With rVV10, we obtain for Ge2As2Te5 (P-3m1) (P-3m1 order with 0% unlike pairs) a formation energy of -0.02 eV per atom.